Relaxed structures from a DFT study of K on Y's site in YAl3N4 (Cm)

They can include metastable forms and reference structures, such as a clean host or a free molecule. Learned potentials proposed many of the starting structures, and made any amorphous part.

A periodic cell (Al27KN36Y8, charge -2), relaxed in r2SCAN with forces of up to 0.34 eV/Å left:
72
Lattice="0 -9.8123 0 9.1326 0 5.0285 -8.6343 -4.9061 5.0669" pbc="T T T"
N 0.132 -4.905 1.304
N 0.182 -8.054 1.458
N 0.183 -1.757 1.457
Al 1.858 -8.19 2.086
Al 1.829 -4.904 2.058
Al 1.858 -1.618 2.085
Al -1.306 -8.174 2.451
Al -1.317 -4.905 2.45
Al -1.305 -1.637 2.451
N 4.686 -8.144 3.41
N 4.711 -4.906 3.44
N 4.685 -1.668 3.411
N -1.211 -9.812 3.461
N -1.23 -6.524 3.464
N -1.23 -3.287 3.463
N 1.278 -4.905 3.942
N 1.293 -11.441 4.006
N -4.625 -9.81 3.966
N 1.295 -8.179 4.007
N -4.634 -6.55 3.954
N -4.633 -3.258 3.955
Al 6.315 -8.187 4.432
Al 6.315 -1.622 4.432
Al -5.518 -11.446 4.473
Al 0.405 -9.811 4.482
Al -5.52 -8.176 4.471
Al 0.39 -6.547 4.469
Al -5.562 -4.905 4.462
Al 6.335 -4.905 4.462
Al 0.39 -3.264 4.47
Y -2.726 -13.064 5.046
Y 3.222 -11.433 5.033
Y 3.225 -8.195 5.034
Y -2.727 -6.559 5.047
Y 3.204 -4.903 5.042
Y -8.618 -11.515 5.069
Y -2.705 -9.814 5.057
Y -8.618 -8.11 5.069
N 3.384 -6.563 6.348
N -2.57 -4.907 6.332
N -2.559 -11.437 6.409
N 3.377 -9.813 6.397
N -2.56 -8.189 6.408
N 3.383 -3.249 6.351
N -5.795 -11.43 6.511
N 0.104 -9.811 6.531
N -5.795 -8.191 6.51
N 6.033 -8.178 6.505
N 0.1 -6.542 6.509
N -5.768 -4.905 6.549
N 6.029 -4.905 6.502
N 0.1 -3.269 6.51
N 6.034 -1.633 6.505
Al -0.856 -11.452 7.149
Al 5.082 -9.812 7.125
Al -0.858 -8.17 7.147
Al 5.069 -6.548 7.119
Al -0.887 -4.906 7.15
Al 5.069 -3.262 7.12
Al -4.055 -11.432 7.503
Al 1.886 -9.812 7.5
Al -4.056 -8.192 7.503
Al 1.9 -6.525 7.487
Al -3.981 -4.906 7.53
Al 1.898 -3.287 7.489
N 2.103 -4.907 8.348
N 2.02 -11.449 8.462
N 2.019 -8.174 8.46
N -1.642 -4.904 8.89
N -1.432 -11.449 9.012
N -1.433 -8.172 9.011
K 0.44 -4.905 10.047

A periodic cell (Al27KN36Y8), relaxed in r2SCAN with forces of up to 0.23 eV/Å left:
72
Lattice="0 -9.8123 0 9.1326 0 5.0285 -8.6343 -4.9061 5.0669" pbc="T T T"
Y -0.004 -6.872 0.173
Y -0.005 -2.933 0.169
N 0.134 -4.904 1.092
N 0.157 -9.005 1.358
N 0.157 -0.804 1.356
N 2.667 -3.192 1.469
N 3.076 -9.811 1.721
Al 1.768 -4.905 2.009
Al 1.931 -8.364 2.178
Al 1.93 -1.445 2.176
Al -1.324 -4.904 2.255
Al -1.373 -11.236 2.416
Al -1.372 -8.385 2.414
Al 4.5 -6.551 2.524
Al 4.5 -3.264 2.523
N -1.064 -6.632 3.098
N -1.064 -3.176 3.099
N 4.715 -8.112 3.529
N 4.627 -4.907 3.52
N 4.714 -1.704 3.529
N -1.325 -9.809 3.659
N 1.278 -4.905 3.884
N 1.319 -11.381 3.962
N -4.839 -9.81 4
N 1.321 -8.241 3.965
N 7.258 -6.548 4.022
N 7.258 -3.265 4.021
N -4.467 -13.081 4.13
N -4.468 -6.542 4.127
Al 0.456 -6.6 4.282
Al 0.455 -3.21 4.282
Al -5.588 -11.532 4.507
Al 6.334 -8.183 4.483
Al -5.588 -8.091 4.507
Al 6.32 -4.907 4.511
Al 6.333 -1.632 4.483
Al 0.361 -9.811 4.597
K -6.984 -4.904 4.572
Y -2.309 -12.927 5.026
Y -2.314 -6.695 5.025
Y 3.229 -11.437 5.105
Y -2.955 -9.815 5.138
Y 3.232 -8.187 5.106
Al -4.502 -4.906 5.201
Y 3.137 -4.905 5.196
N -2.811 -4.906 6.1
N -0.137 -12.848 6.193
N -0.138 -6.775 6.191
N -5.965 -11.524 6.535
N -2.673 -11.413 6.487
N 5.994 -11.396 6.545
N 3.247 -9.813 6.475
N -2.674 -8.213 6.486
N 5.992 -8.226 6.545
N 3.326 -6.589 6.508
N 5.973 -4.904 6.523
N 3.326 -3.222 6.511
N 0.074 -9.812 6.607
Al -0.945 -11.359 7.19
Al 4.962 -9.811 7.173
Al -0.946 -8.264 7.189
Al 5.047 -6.537 7.232
Al -0.64 -4.906 7.17
Al 5.048 -3.274 7.235
Al 1.605 -12.993 7.264
Al 1.605 -6.628 7.263
N 1.143 -4.906 7.539
Al 1.797 -9.811 7.65
Al -3.664 -4.908 7.777
N 1.864 -11.561 8.546
N 1.864 -8.061 8.544
N -1.736 -4.906 8.758

A periodic cell (Al27KN36Y8, charge +2), relaxed in r2SCAN with forces of up to 1.01 eV/Å left:
72
Lattice="0 -9.8123 0 9.1326 0 5.0285 -8.6343 -4.9061 5.0669" pbc="T T T"
Y 0.062 -7.032 0.076
Y 0.069 -3.28 0.292
N 0.155 -5.17 1.169
N 0.262 -9.109 1.625
N 0.288 -10.42 1.72
Al 1.838 -5.006 2.031
Al 2.179 -1.467 2.136
Al 2.206 -8.307 2.156
Al -1.339 -5 2.313
Al -1.455 -11.276 2.512
Al -1.477 -8.307 2.556
N -1.046 -3.22 3.099
N -1.167 -6.612 3.321
N 4.77 -4.905 3.384
N 4.582 -8.115 3.474
N 4.57 -1.654 3.459
N -1.395 -9.813 3.671
N -4.56 -13.014 3.94
N 1.251 -11.357 3.853
N 1.245 -8.206 3.867
N -4.644 -6.54 3.941
N 1.309 -4.92 3.877
N -4.704 -9.771 4.006
N 7.306 -3.206 4.056
Al 0.458 -3.261 4.332
Al -5.534 -11.443 4.449
Al 6.252 -8.153 4.443
Al 0.411 -6.533 4.424
Al 6.207 -1.637 4.447
Al -5.579 -8.125 4.46
Al 6.41 -4.908 4.46
Al -5.482 -4.848 4.476
Al 0.315 -9.784 4.554
Y -2.57 -3.191 4.896
Y -2.702 -6.567 4.982
Y 3.259 -4.882 5.007
Y 3.116 -11.367 5.11
Y 3.123 -8.17 5.103
Y -2.872 -9.78 5.272
N -2.527 -4.85 6.166
N 3.377 -3.227 6.346
N -2.542 -11.526 6.439
N 3.368 -6.513 6.364
N 0.135 -3.233 6.39
N -5.833 -11.505 6.491
N 6.032 -11.374 6.491
N 0.099 -9.778 6.549
N 3.293 -9.764 6.489
N 6.031 -8.189 6.511
N -5.97 -8.141 6.492
N -2.547 -8.066 6.495
N 0.14 -6.497 6.487
N -5.526 -4.892 6.521
N 6.025 -4.905 6.473
Al -0.88 -4.845 6.993
Al 5.054 -6.524 7.114
Al 5.067 -3.25 7.1
Al -0.823 -11.453 7.159
Al 5.005 -9.776 7.177
Al -0.816 -8.111 7.208
Al -4.034 -11.469 7.52
Al 1.93 -6.452 7.506
Al 1.893 -3.27 7.477
Al 1.802 -9.771 7.612
Al -4.045 -8.151 7.558
Al -3.728 -4.867 7.594
N 1.917 -11.458 8.534
N 2.087 -4.812 8.464
N 1.867 -8.085 8.586
N -1.835 -4.872 8.74
N -1.334 -11.487 9.062
K 0.212 -5.659 9.555

A periodic cell (Al27KN36Y8, charge +4), relaxed in r2SCAN with forces of up to 0.29 eV/Å left:
72
Lattice="0 -9.8123 0 9.1326 0 5.0285 -8.6343 -4.9061 5.0669" pbc="T T T"
Y 0.058 -6.726 0.163
Y 0.059 -3.08 0.164
K -0.441 -9.808 0.318
N 0.093 -4.906 1.27
Al 2.268 -8.173 1.941
Al 2.266 -1.643 1.943
Al 1.859 -4.907 2.01
N 0.409 -8.091 2.087
N 0.407 -1.724 2.085
Al -1.444 -4.907 2.421
Al -1.472 -11.492 2.61
Al -1.472 -8.134 2.609
Al 4.576 -9.816 2.672
N 4.779 -4.907 3.426
N -1.393 -9.813 3.471
N 1.033 -8.15 3.526
N 4.49 -8.106 3.485
N -1.379 -6.474 3.535
N -1.381 -3.344 3.537
N 1.033 -1.663 3.528
N 4.487 -1.711 3.488
N -4.66 -9.812 3.831
N -4.611 -6.535 3.948
N 1.316 -4.907 3.87
N -4.612 -3.277 3.951
Al -5.577 -4.908 4.348
Al -5.501 -11.436 4.388
Al 0.214 -9.814 4.37
Al -5.5 -8.189 4.387
Al 6.205 -8.065 4.405
Al 0.305 -6.435 4.378
Al 0.304 -3.381 4.378
Al 6.205 -1.75 4.405
Al 6.419 -4.906 4.45
Y 2.864 -8.149 5.046
Y 2.861 -11.475 5.05
Y -2.849 -9.808 5.105
Y 3.277 -4.902 5.055
Y -2.77 -13.207 5.282
Y -2.769 -6.407 5.278
N 3.344 -9.811 6.288
N -2.522 -11.489 6.411
N -5.724 -11.399 6.422
N 0.188 -9.813 6.382
N -5.725 -8.229 6.422
N 6.131 -8.179 6.418
N -2.523 -8.127 6.41
N 0.229 -6.584 6.388
N 3.387 -6.591 6.376
N -5.553 -4.909 6.443
N 6.01 -4.906 6.439
N 0.23 -3.23 6.388
N 3.387 -3.22 6.38
N 6.13 -1.634 6.418
Al 5.075 -9.811 7.017
N -2.313 -4.907 7.05
Al -0.776 -11.453 7.117
Al -0.777 -8.171 7.115
Al 5.096 -6.546 7.105
Al 5.096 -3.266 7.108
Al -0.366 -4.907 7.152
Al -4.026 -11.394 7.519
Al -4.026 -8.231 7.519
Al 1.927 -6.558 7.528
Al 1.927 -3.257 7.53
Al 1.916 -9.812 7.551
N 1.944 -11.45 8.528
N 1.944 -8.176 8.528
N 1.823 -4.909 8.462
N -1.756 -4.907 8.562
N -1.337 -11.482 9.002
N -1.334 -8.143 9.002

A periodic cell (Al27KN36Y8, charge -1, atomic moments summing to 0.8 μB), relaxed in r2SCAN:
72
Lattice="0 -9.8123 0 9.1326 0 5.0285 -8.6343 -4.9061 5.0669" pbc="T T T"
K -0.042 -0.205 0.028
N 0.139 -4.911 1.275
N 0.162 -8.14 1.403
N 0.195 -1.809 1.607
Al 1.838 -4.92 2.049
Al 1.837 -8.2 2.072
Al 1.975 -1.626 2.14
Al -1.316 -8.178 2.434
Al -1.32 -4.917 2.424
Al -1.41 -11.424 2.5
N 4.694 -8.155 3.407
N -1.22 -6.526 3.436
N 4.714 -4.913 3.425
N -1.194 -3.27 3.418
N 4.671 -1.659 3.402
N -1.225 -9.81 3.463
N -4.642 -6.546 3.949
N 1.277 -4.907 3.924
N 1.32 -11.445 4.001
N -4.634 -9.803 3.965
N 1.283 -8.183 3.982
N -4.623 -3.259 3.958
Al 6.323 -8.19 4.43
Al 6.302 -1.611 4.41
Al -5.521 -11.447 4.467
Al 0.402 -9.81 4.48
Al -5.522 -8.17 4.466
Al 0.39 -6.546 4.461
Al -5.561 -4.899 4.454
Al 6.333 -4.912 4.45
Al 0.413 -3.268 4.469
Y 3.22 -8.181 5.021
Y -2.721 -6.553 5.029
Y 3.206 -4.901 5.025
Y -2.697 -3.266 5.03
Y 3.241 -11.431 5.065
Y -2.719 -9.805 5.067
N -2.566 -4.908 6.335
N -2.566 -11.451 6.394
N 3.365 -9.79 6.401
N -2.559 -8.174 6.408
N 3.373 -6.551 6.352
N 3.379 -3.263 6.363
N -5.81 -11.443 6.506
N 0.102 -9.808 6.516
N -5.797 -8.191 6.515
N 6.028 -8.172 6.497
N 0.1 -6.538 6.5
N -5.784 -4.917 6.538
N 6.031 -4.904 6.492
N 0.096 -3.265 6.488
N 6.027 -1.621 6.498
Al -0.862 -11.449 7.137
Al 5.066 -9.784 7.127
Al -0.853 -8.166 7.134
Al 5.064 -6.545 7.112
Al -0.874 -4.9 7.147
Al 5.065 -3.275 7.121
Al -4.058 -11.447 7.494
Al 1.875 -9.809 7.498
Al -4.045 -8.196 7.505
Al 1.889 -6.512 7.48
Al -3.988 -4.899 7.516
Al 1.883 -3.29 7.489
N 2.066 -4.898 8.378
N 2.018 -11.448 8.451
N 1.998 -8.165 8.471
N -1.596 -4.902 8.902
N -1.431 -11.447 8.999
N -1.428 -8.163 9.009
Y 0.517 -11.546 10.072
Y 0.505 -8.157 10.075

A periodic cell (Al27KN36Y8, charge +3, atomic moments summing to 0.8 μB), relaxed in r2SCAN with forces of up to 0.36 eV/Å left:
72
Lattice="0 -9.8123 0 9.1326 0 5.0285 -8.6343 -4.9061 5.0669" pbc="T T T"
Y 0.062 -6.741 0.169
Y 0.065 -3.068 0.171
K -0.235 -9.81 0.359
N 0.11 -4.906 1.255
Al 2.295 -8.183 1.948
Al 2.295 -1.636 1.95
Al 1.868 -4.907 2.015
N 0.434 -8.083 2.115
N 0.433 -1.729 2.114
Al -1.429 -4.907 2.406
Al -1.46 -11.484 2.602
Al -1.46 -8.142 2.601
Al 4.7 0 2.589
N 4.776 -4.907 3.445
N -1.386 -9.814 3.485
N 1.047 -8.146 3.545
N 4.542 -8.128 3.483
N -1.343 -6.475 3.491
N -1.343 -3.341 3.49
N 1.046 -1.666 3.544
N 4.539 -1.685 3.483
N -4.671 -9.812 3.847
N -4.658 -6.55 3.906
N 1.311 -4.908 3.875
N -4.658 -3.264 3.909
Al -5.526 -11.433 4.378
Al 0.219 -9.813 4.396
Al -5.526 -8.193 4.377
Al 0.3 -6.427 4.414
Al -5.573 -4.908 4.354
Al 0.302 -3.388 4.412
Al 6.243 -8.106 4.46
Al 6.414 -4.905 4.467
Al 6.242 -1.708 4.46
Y 2.901 -11.466 5.026
Y 2.904 -8.164 5.024
Y 3.261 -4.901 5.047
Y -2.853 -9.809 5.132
Y -2.801 -13.134 5.154
Y -2.803 -6.481 5.153
N 3.339 -9.814 6.3
N -2.51 -11.468 6.43
N -5.712 -11.4 6.428
N 0.188 -9.812 6.397
N -5.712 -8.23 6.428
N -2.512 -8.147 6.43
N 0.182 -6.559 6.424
N 3.351 -6.596 6.353
N -5.575 -4.91 6.435
N 5.997 -4.907 6.449
N 0.183 -3.253 6.422
N 3.352 -3.218 6.358
N 6.105 -8.175 6.464
N 6.105 -1.64 6.465
N -2.439 -4.903 6.596
Al 5.062 -9.813 7.04
Al -0.786 -11.466 7.135
Al -0.787 -8.156 7.134
Al 5.062 -6.551 7.087
Al -0.654 -4.906 7.145
Al 5.062 -3.263 7.09
Al -3.99 -11.405 7.538
Al 1.893 -9.812 7.538
Al -3.991 -8.219 7.54
Al 1.885 -6.524 7.52
Al 1.884 -3.289 7.522
N 1.922 -11.452 8.52
N 1.92 -8.175 8.52
N 1.894 -4.909 8.488
N -1.645 -4.907 8.879
N -1.337 -11.482 9.035
N -1.335 -8.141 9.036

A periodic cell (Al27KN36Y8, atomic moments summing to 1.5 μB), relaxed in r2SCAN with forces of up to 0.19 eV/Å left:
72
Lattice="0 -9.8123 0 9.1326 0 5.0285 -8.6343 -4.9061 5.0669" pbc="T T T"
N 0.125 -4.896 1.28
N 0.136 -1.655 1.381
N 0.164 -8.021 1.567
Al 1.829 -4.878 2.044
Al 1.943 -8.177 2.115
Al 1.811 -1.597 2.052
Al -1.342 -4.888 2.419
Al -1.333 -1.632 2.428
Al -1.428 -8.191 2.494
N -1.255 -9.81 3.446
N 4.657 -8.154 3.401
N -1.225 -6.535 3.416
N 4.707 -4.887 3.412
N -1.252 -3.277 3.438
N 4.685 -1.632 3.409
N -4.643 -9.803 3.946
N 1.263 -4.888 3.913
N 1.268 -11.421 3.959
N 1.292 -8.166 3.968
N -4.632 -6.526 3.959
N -4.65 -3.261 3.954
Al 6.246 -8.107 4.428
Al 0.401 -6.531 4.437
Al -5.601 -4.898 4.449
Al 6.32 -4.887 4.443
Al 0.381 -3.247 4.429
Al -5.529 -11.439 4.453
Al 0.376 -9.802 4.459
Al -5.527 -8.162 4.459
Al 6.272 -1.682 4.452
Y 3.187 -11.44 5.022
K 8.954 -9.626 5.021
Y 3.194 -4.896 5.013
Y -2.733 -13.085 5.053
Y -2.737 -9.806 5.059
Y 3.198 -8.176 5.057
Y -2.711 -6.51 5.051
N -2.571 -11.448 6.398
N 3.349 -9.819 6.384
N -2.574 -8.151 6.384
N 3.369 -6.533 6.36
N -2.549 -4.896 6.446
N 3.368 -3.256 6.351
N -5.816 -11.427 6.504
N 0.087 -9.8 6.501
N -5.824 -8.159 6.503
N 6.019 -8.178 6.466
N 0.106 -6.539 6.465
N -5.806 -4.886 6.527
N 6.02 -4.897 6.477
N 0.106 -3.25 6.476
N 6.021 -1.626 6.475
Al -0.858 -11.441 7.117
Al 5.047 -9.822 7.11
Al -0.863 -8.162 7.12
Al 5.053 -6.517 7.12
Al -0.785 -4.896 7.063
Al 5.054 -3.265 7.116
Al -4.065 -11.418 7.49
Al 1.863 -9.801 7.487
Al -4.072 -8.165 7.48
Al 1.88 -6.511 7.489
Al -4.073 -4.902 7.502
Al 1.886 -3.284 7.477
N 2.009 -8.165 8.444
N 2.008 -4.899 8.393
N 1.991 -11.444 8.458
N -1.64 -4.893 8.838
N -1.433 -11.444 8.994
N -1.436 -8.162 8.984
Y 0.506 -11.45 10.064
Y 0.515 -8.079 10.072

A periodic cell (Al27KN36Y8), relaxed in r2SCAN with forces of up to 0.20 eV/Å left:
72
Lattice="0 -9.8123 0 9.1326 0 5.0285 -8.6343 -4.9061 5.0669" pbc="T T T"
N 0.123 -4.863 1.277
N 0.15 -1.658 1.429
N 0.166 -8.038 1.516
Al 1.824 -4.878 2.044
Al 1.899 -8.166 2.106
Al 1.849 -1.6 2.085
Al -1.343 -4.876 2.414
Al -1.357 -1.609 2.437
Al -1.388 -8.171 2.459
N -1.232 -9.792 3.438
N 4.671 -8.149 3.397
N -1.227 -6.513 3.416
N 4.702 -4.895 3.413
N -1.236 -3.255 3.424
N 4.667 -1.643 3.404
N 1.263 -4.887 3.918
N 1.282 -11.424 3.979
N -4.642 -9.803 3.955
N 1.297 -8.158 3.997
N -4.64 -6.533 3.955
N -4.653 -3.255 3.952
Al 6.286 -8.151 4.415
Al 0.394 -6.529 4.445
Al 6.323 -4.893 4.44
Al 0.385 -3.246 4.444
Al 6.285 -1.64 4.423
Al -5.536 -11.436 4.46
Al 0.392 -9.795 4.474
Al -5.532 -8.165 4.459
Al -5.562 -4.898 4.466
Y 3.204 -11.435 5.034
K 9.037 -9.691 5.002
Y 3.226 -8.178 5.044
Y -2.716 -6.541 5.038
Y 3.196 -4.899 5.014
Y -2.731 -3.267 5.034
Y -8.628 -11.461 5.065
Y -2.723 -9.811 5.055
N -2.577 -11.452 6.391
N 3.343 -9.81 6.39
N -2.585 -8.17 6.388
N 3.355 -6.535 6.361
N -2.58 -4.902 6.368
N 3.352 -3.261 6.362
N -5.822 -11.42 6.503
N 0.078 -9.801 6.505
N -5.83 -8.161 6.5
N 6.009 -8.171 6.473
N 0.08 -6.533 6.48
N -5.808 -4.885 6.53
N 6.012 -4.891 6.483
N 0.085 -3.262 6.485
N 6.009 -1.62 6.476
Al -0.869 -11.442 7.129
Al 5.047 -9.809 7.115
Al -0.879 -8.167 7.13
Al 5.051 -6.521 7.115
Al -0.857 -4.897 7.099
Al 5.05 -3.26 7.114
Al -4.069 -11.423 7.485
Al 1.849 -9.805 7.484
Al -4.077 -8.172 7.485
Al 1.856 -6.54 7.459
Al -4.039 -4.9 7.508
Al 1.857 -3.259 7.465
N 2.053 -4.905 8.347
N 1.993 -8.168 8.445
N 1.981 -11.443 8.458
N -1.615 -4.901 8.863
N -1.432 -11.444 8.998
N -1.436 -8.161 8.996
Y 0.51 -8.068 10.077

A periodic cell (Al27KN36Y8, charge +2), relaxed in r2SCAN with forces of up to 0.25 eV/Å left:
72
Lattice="0 -9.8123 0 9.1326 0 5.0285 -8.6343 -4.9061 5.0669" pbc="T T T"
Y 0.082 -6.729 0.18
Y 0.082 -3.078 0.181
K -0.162 -9.808 0.337
N 0.111 -4.905 1.27
Al 2.279 -8.22 1.905
Al 2.28 -1.596 1.907
Al 1.869 -4.907 2.028
N 0.421 -8.073 2.12
N 0.421 -1.738 2.119
Al -1.437 -4.905 2.42
Al -1.461 -11.481 2.618
Al -1.461 -8.142 2.619
N -1.384 -9.813 3.506
N 1.045 -8.143 3.548
N 4.615 -8.128 3.501
N -1.353 -6.475 3.497
N 4.78 -4.907 3.455
N -1.352 -3.337 3.496
N 1.046 -1.668 3.548
N 4.614 -1.686 3.501
N -4.674 -9.812 3.861
N 6.92 -9.812 3.868
N -4.711 -6.551 3.868
N 1.289 -4.906 3.885
N -4.71 -3.261 3.87
Al -5.632 -4.907 4.335
Al -5.544 -11.434 4.365
Al 0.225 -9.814 4.403
Al -5.544 -8.193 4.364
Al 0.278 -6.427 4.439
Al 0.28 -3.386 4.437
Al 6.299 -8.113 4.534
Al 6.421 -4.905 4.485
Al 6.3 -1.699 4.534
Y 2.939 -11.441 4.967
Y 2.939 -8.184 4.965
Y 3.239 -4.906 5.035
Y -2.865 -13.102 5.116
Y -2.868 -6.519 5.115
Y -2.851 -9.809 5.155
N 3.337 -9.813 6.297
N 3.336 -6.615 6.315
N -5.736 -4.908 6.284
N 3.337 -3.2 6.317
N -2.505 -11.467 6.447
N -5.711 -11.413 6.436
N 0.18 -9.813 6.398
N -5.713 -8.215 6.437
N -2.505 -8.154 6.448
N 0.168 -6.568 6.433
N -2.411 -4.905 6.383
N 0.169 -3.245 6.433
N 6.093 -8.164 6.508
N 5.982 -4.906 6.455
N 6.092 -1.649 6.507
Al -0.79 -11.473 7.149
Al 5.056 -9.812 7.059
Al -0.79 -8.151 7.148
Al 5.035 -6.553 7.081
Al 5.036 -3.26 7.082
Al -0.729 -4.907 7.152
Al 1.873 -9.814 7.517
Al 1.865 -6.533 7.488
Al 1.865 -3.284 7.489
Al -3.971 -11.42 7.56
Al -3.971 -8.206 7.561
Al -3.433 -4.907 7.881
N 1.875 -4.91 8.411
N 1.911 -11.446 8.509
N 1.909 -8.183 8.51
N -1.318 -11.475 9.069
N -1.317 -8.148 9.07

A periodic cell (Al27KN36Y8, charge +2), relaxed in r2SCAN with forces of up to 0.63 eV/Å left:
72
Lattice="0 -9.8123 0 9.1326 0 5.0285 -8.6343 -4.9061 5.0669" pbc="T T T"
Y -0.014 -6.889 0.214
Y -0.013 -2.925 0.211
N -0.361 -10.448 1.117
N -0.36 -9.18 1.11
N 0.18 -4.906 1.084
Al 1.847 -4.905 1.977
Al -1.315 -4.907 2.238
Al -1.625 -11.272 2.407
Al -1.624 -8.354 2.405
Al 2.675 -8.212 2.428
Al 2.676 -1.596 2.429
N -1.075 -6.668 3.032
N -1.076 -3.145 3.033
N 4.479 -8.078 3.461
N 4.481 -1.735 3.46
N -1.362 -9.811 3.599
N 4.71 -4.907 3.573
N 6.676 -9.812 3.692
N 1.39 -8.253 3.812
N 1.287 -4.906 3.823
N 1.389 -1.56 3.812
N -4.813 -9.811 4.007
N 7.235 -6.587 4.04
N 7.235 -3.224 4.038
N -4.413 -13.073 4.136
N -4.412 -6.551 4.139
Al 0.488 -6.622 4.185
Al 0.486 -3.19 4.184
Al 0.401 -9.812 4.447
Al -5.552 -11.529 4.517
Al 6.204 -8.154 4.473
Al -5.552 -8.097 4.519
Al 6.205 -1.659 4.472
Al 6.357 -4.906 4.559
K -6.979 -4.921 4.777
Y -2.233 -12.917 5.029
Y -2.234 -6.712 5.026
Al -4.404 -4.904 5.128
Y 3.136 -4.91 5.146
Y -2.933 -9.818 5.153
Y 3.155 -11.471 5.274
Y 3.158 -8.156 5.274
N -0.063 -12.849 6.149
N -0.064 -6.777 6.147
N -2.698 -4.911 6.099
N -5.792 -11.455 6.533
N -2.587 -11.418 6.496
N 5.819 -11.42 6.499
N 3.178 -9.815 6.54
N -5.793 -8.165 6.535
N -2.59 -8.214 6.492
N 5.816 -8.205 6.501
N 5.977 -4.907 6.537
N 0.119 -9.813 6.588
N 3.258 -6.491 6.584
N 3.257 -3.326 6.584
N -5.402 -4.904 6.728
Al -0.87 -11.36 7.182
Al 4.875 -9.813 7.207
Al -0.871 -8.266 7.178
Al -0.744 -4.91 7.176
Al 4.995 -6.483 7.26
Al 4.995 -3.329 7.258
Al 1.554 -6.553 7.356
Al 1.554 -3.263 7.361
Al -4.015 -11.352 7.593
Al -4.015 -8.274 7.594
Al 1.757 -9.813 7.721
Al -3.631 -4.905 7.739
N 0.951 -4.908 7.817
N 1.863 -11.577 8.601
N 1.864 -8.05 8.599

A periodic cell (Al27KN36Y8, charge +2, atomic moments summing to 1.3 μB), relaxed in r2SCAN with forces of up to 0.49 eV/Å left:
72
Lattice="0 -9.8123 0 9.1326 0 5.0285 -8.6343 -4.9061 5.0669" pbc="T T T"
Y -0.012 -6.884 0.219
Y -0.012 -2.922 0.213
N -0.552 -10.449 0.973
N -0.557 -9.176 0.975
N 0.169 -4.903 1.086
Al 1.842 -4.904 1.982
Al -1.316 -4.905 2.244
Al -1.629 -11.283 2.397
Al -1.632 -8.342 2.396
Al 2.69 -8.211 2.449
Al 2.69 -1.601 2.449
N -1.065 -6.675 3.028
N -1.066 -3.137 3.034
N 4.492 -8.078 3.453
N 4.494 -1.737 3.453
N -1.325 -9.812 3.561
N 4.715 -4.908 3.573
N 1.417 -8.246 3.842
N 1.28 -4.907 3.826
N 1.415 -1.565 3.84
N -4.797 -9.812 4.03
N 7.242 -6.581 4.037
N 7.242 -3.232 4.034
N -4.424 -13.074 4.139
N -4.423 -6.551 4.139
Al 0.496 -6.627 4.197
Al 0.497 -3.187 4.197
Al 0.426 -9.811 4.441
Al -5.548 -11.526 4.53
Al 6.238 -8.165 4.472
Al -5.547 -8.1 4.529
Al 6.237 -1.649 4.472
Al 6.361 -4.906 4.559
K -7.024 -4.897 4.849
Y -2.241 -12.928 5.027
Y -2.239 -6.704 5.022
Y -2.89 -9.818 5.136
Al -4.418 -4.906 5.125
Y 3.134 -4.902 5.139
Y 3.194 -11.476 5.285
Y 3.198 -8.159 5.289
N -2.721 -4.913 6.077
N -0.067 -12.87 6.164
N -0.066 -6.758 6.162
N -5.8 -11.458 6.541
N -2.583 -11.417 6.487
N 5.806 -11.422 6.513
N -5.798 -8.165 6.541
N -2.584 -8.216 6.483
N 5.801 -8.202 6.514
N 5.98 -4.906 6.543
N 0.117 -9.815 6.585
N 3.179 -9.818 6.56
N 3.261 -6.484 6.579
N 3.26 -3.331 6.585
N -5.411 -4.906 6.734
Al -0.868 -11.365 7.183
Al 4.874 -9.814 7.229
Al -0.869 -8.263 7.179
Al -0.707 -4.91 7.18
Al 4.991 -6.48 7.264
Al 4.992 -3.332 7.264
Al 1.572 -6.554 7.368
Al 1.569 -3.263 7.368
Al -4.004 -11.35 7.592
Al -4.003 -8.277 7.591
Al 1.75 -9.815 7.722
Al -3.623 -4.906 7.728
N 0.986 -4.91 7.839
N 1.867 -11.577 8.609
N 1.868 -8.055 8.607
N -1.958 -4.906 8.724

A periodic cell (Al27KN36Y8, charge +1, atomic moments summing to 0.8 μB), relaxed in r2SCAN with forces of up to 0.26 eV/Å left:
72
Lattice="0 -9.8123 0 9.1326 0 5.0285 -8.6343 -4.9061 5.0669" pbc="T T T"
K -0.127 -9.671 0.22
Y 0.086 -6.78 0.212
N 0.121 -4.99 1.299
N 0.114 -1.75 1.505
Al 2.244 -8.251 1.93
Al 1.928 -1.61 2.044
Al 1.853 -4.917 2.056
N 0.402 -8.056 2.165
Al -1.393 -4.894 2.426
Al -1.467 -11.433 2.475
Al -1.444 -8.146 2.659
N 4.743 -4.917 3.441
N -1.207 -3.252 3.4
N 4.763 -1.696 3.443
N -1.32 -9.847 3.494
N 4.619 -8.147 3.522
N -1.368 -6.453 3.529
N 1.034 -8.129 3.579
N -4.66 -9.808 3.917
N 6.943 -9.792 3.855
N -4.726 -6.548 3.876
N 1.279 -4.891 3.914
N -4.66 -3.278 3.944
N 1.319 -1.617 3.923
N 7.307 -6.565 4.031
Al -5.524 -11.444 4.416
Al 0.301 -9.924 4.444
Al -5.551 -8.181 4.413
Al -5.656 -4.925 4.391
Al 0.414 -3.243 4.444
Al 0.27 -6.406 4.461
Al 6.372 -4.919 4.474
Al 6.354 -1.703 4.511
Al 6.294 -8.113 4.556
Y 3.245 -11.424 5.018
Y 2.921 -8.172 4.962
Y 3.219 -4.882 5.039
Y -2.718 -3.268 5.046
Y -2.792 -9.842 5.128
Y -2.902 -6.503 5.122
N 3.341 -9.75 6.336
N 3.356 -6.597 6.292
N -5.918 -4.977 6.312
N -2.554 -8.174 6.398
N 0.152 -6.567 6.446
N -2.412 -4.871 6.359
N 3.339 -3.228 6.377
N -2.523 -11.49 6.465
N -5.733 -11.438 6.464
N 0.126 -9.808 6.456
N -5.816 -8.199 6.496
N 6.105 -8.159 6.54
N 5.998 -4.893 6.477
N 0.141 -3.238 6.467
N 5.994 -1.628 6.493
Al 5.041 -9.782 7.099
Al -0.837 -8.168 7.103
Al 5.036 -6.542 7.093
Al -0.724 -4.889 7.142
Al 5.028 -3.271 7.123
Al -0.809 -11.471 7.182
Al -4.005 -11.444 7.548
Al 1.869 -9.826 7.493
Al -4.026 -8.2 7.525
Al 1.887 -6.528 7.475
Al 1.848 -3.271 7.485
Al -3.389 -4.902 7.879
N 1.976 -8.184 8.432
N 1.903 -4.904 8.374
N 1.924 -11.439 8.54
N -1.375 -8.193 9.001
Y 0.543 -8.206 10.065
